According to r2SCAN, HfSnO4 (space group Cmmm) has a band gap temperature coefficient near 300 K at fixed lattice (r2SCAN phonons) of -0.388 meV/K.